* Ti2Te3 (space group #148), neutral Ti vacancy (VTi) (6-fold site), simulation box of 30 atoms: DFT-HSE06 D(E) averaged from about 0.4 eV below to about 0.4 eV above EF 0.407 states/eV per atom
* Mo2V2S5Te3 (space group #156): DFT-r2SCAN D(E) averaged from about 0.4 eV below to about 0.4 eV above EF 0.314 states/eV per atom, degree of spin polarisation around EF -2.03 %, largest atomic spin magnetic moment 1.150 μB
* FeIr4Al3 (space group P4/mmm), neutral Ir vacancy, 32-atom cell: DFT-HSE06 D(E) averaged from about 0.4 eV below to about 0.4 eV above EF 0.126 states/eV per atom, degree of spin polarisation around EF 55.67 %, cell spin magnetic moment 17.26 μB, largest atomic spin magnetic moment 3.679 μB
* LaCoC (space group #131), La-site Zr (ZrLa), on 1 of 8 sublattice sites: DFT-r2SCAN D(E) averaged from about 0.4 eV below to about 0.4 eV above EF 0.620 states/eV per atom
* U2AsN2 (space group #164), As-site Si (SiAs), doped with 16.7% silicon: DFT-PBEsol D(E) averaged from about 0.4 eV below to about 0.4 eV above EF 1.676 states/eV per atom, degree of spin polarisation around EF 53.47 %, cell spin magnetic moment 15.18 μB, largest atomic spin magnetic moment 1.020 μB
* La2IrPt3Ga4 (space group #21), Ga-site Si (SiGa) (site 3 of 3), on 1 of 12 sublattice sites: rMS-RPBEl D(E) averaged from about 0.4 eV below to about 0.4 eV above EF 0.545 states/eV per atom
* V2MoSe6 (space group #2), Mo-site W (W_Mo), on 1 of 4 sublattice sites: SOGGA D(E) averaged from about 0.4 eV below to about 0.4 eV above EF 0.456 states/eV per atom
* Pt2Cu (space group #141): optB86b-vdW (remark: doubtful) D(E) averaged from about 0.4 eV below to about 0.4 eV above EF 0.425 states/eV per atom
* Nb5W4Al (space group P4/mmm): DFT-HSE06 D(E) averaged from about 0.4 eV below to about 0.4 eV above EF 0.472 states/eV per atom
* Y6Al2N (space group #225), neutral N vacancy (VN), simulation box of 36 atoms: DFT (LDA) D(E) averaged from about 0.4 eV below to about 0.4 eV above EF 0.876 states/eV per atom
* Ti8C4N3O (space group R-3m), Cl substituting for C (site 1 of 2), 1 in 8: HISS D(E) averaged from about 0.4 eV below to about 0.4 eV above EF 0.254 states/eV per atom
* Hf3Zr5N8 (space group R-3m), F substituting for N (next to 3 Hf and 3 Zr), 1 in 16: r2SCAN+SOC D(E) averaged from about 0.4 eV below to about 0.4 eV above EF 0.314 states/eV per atom
* VPt4Ni3 (space group I4/mmm): DFT-PBEsol D(E) averaged from about 0.4 eV below to about 0.4 eV above EF 1.293 states/eV per atom, degree of spin polarisation around EF -16.10 %, largest atomic spin magnetic moment 0.406 μB
* MnSn2SbO8 (space group #65), neutral Sn vacancy (VSn), simulation box of 24 atoms: DFT-HSE06 D(E) averaged from about 0.4 eV below to about 0.4 eV above EF 0.093 states/eV per atom, degree of spin polarisation around EF 63.94 %, cell spin magnetic moment 4 μB, largest atomic spin magnetic moment 2.798 μB
* Nb14RuPt (space group #65): DFT-r2SCAN D(E) averaged from about 0.4 eV below to about 0.4 eV above EF 0.910 states/eV per atom
* Cr3Si (space group Pm-3n), Y substituting for Cr, 1 in 24: DFT-PBEsol D(E) averaged from about 0.4 eV below to about 0.4 eV above EF 0.691 states/eV per atom